Calculated properties

r2SCAN predicts that tetragonal TaNb4Rh5 [#123] has an ε1 at 633 nm of 3.9 and an imaginary permittivity ε″ at 633 nm of 36. r2SCAN predicts that Zn3In [Cmcm] has an ε1 at 633 nm of -42 and an imaginary permittivity ε″ at 633 nm of 40. r²SCAN+rVV10 predicts that monoclinic Y6BiSb5 [#12] has an ε1 at 633 nm of 8.6 and an imaginary permittivity ε″ at 633 nm of 12. r2SCAN gives YSc2In [Immm] an ε1 at 633 nm of 0.35 and an imaginary permittivity ε″ at 633 nm of 18. r²SCAN+rVV10 gives IrIn4S2 [C2/m] an ε1 at 633 nm of 5.6 and an imaginary permittivity ε″ at 633 nm of 7.0. r2SCAN predicts that Y2Rh3Sn5 [Cmc21] has an ε1 at 633 nm of 6.4 and an imaginary permittivity ε″ at 633 nm of 20. r2SCAN gives tetragonal Zn5Al2 [#127] an ε1 at 633 nm of -39 and an imaginary permittivity ε″ at 633 nm of 26. r²SCAN+rVV10 predicts that tetragonal Y4SnGeTe2 [#119] has an ε1 at 633 nm of 6.2 and an imaginary permittivity ε″ at 633 nm of 11. r2SCAN gives CaGaSn [P63/mmc] an ε1 at 633 nm of 14 and an imaginary permittivity ε″ at 633 nm of 30. r2SCAN predicts that cubic ScNi4Cd [#216] has an ε1 at 633 nm of -11 and an imaginary permittivity ε″ at 633 nm of 16. r2SCAN predicts that ScPdAs [P-62m] has an ε1 at 633 nm of 11 and an imaginary permittivity ε″ at 633 nm of 17. r2SCAN gives Ce2YNi2Si2 [R-3m] an ε1 at 633 nm of -2.4 and an imaginary permittivity ε″ at 633 nm of 25. r2SCAN predicts that rhombohedral La3Ni2Ga7 [#166] has an ε1 at 633 nm of 0.17 and an imaginary permittivity ε″ at 633 nm of 28. r2SCAN gives hexagonal Zr2Ni3Ge [#194] an ε1 at 633 nm of -1.7 and an imaginary permittivity ε″ at 633 nm of 26. r2SCAN gives hexagonal PrAuPb [#194] an ε1 at 633 nm of -3.0 and an imaginary permittivity ε″ at 633 nm of 17. r2SCAN gives V11Ru [Immm] an ε1 at 633 nm of 2.4 and an imaginary permittivity ε″ at 633 nm of 27. r2SCAN predicts that tetragonal La5CS4 [#87] has an ε1 at 633 nm of 1.3 and an imaginary permittivity ε″ at 633 nm of 3.4. r2SCAN gives hexagonal Zr3Ni2AuZn3 [#189] an ε1 at 633 nm of 3.0 and an imaginary permittivity ε″ at 633 nm of 35. r2SCAN predicts that monoclinic Ca8Pd2Sn [#12] has an ε1 at 633 nm of -5.8 and an imaginary permittivity ε″ at 633 nm of 11. r2SCAN predicts that tetragonal NbCuGe [#139] has an ε1 at 633 nm of 2.6 and an imaginary permittivity ε″ at 633 nm of 21. r2SCAN predicts that tetragonal La2Ir4InGa3 [#115] has an ε1 at 633 nm of 2.1 and an imaginary permittivity ε″ at 633 nm of 23. r2SCAN predicts that hexagonal Nb2CoAl3 [#194] has an ε1 at 633 nm of 2.9 and an imaginary permittivity ε″ at 633 nm of 23. r2SCAN predicts that cubic LiMg2Ir [#225] has an ε1 at 633 nm of -12 and an imaginary permittivity ε″ at 633 nm of 19. r2SCAN gives LiCaSi2 [Pnma] an ε1 at 633 nm of 7.9 and an imaginary permittivity ε″ at 633 nm of 7.3.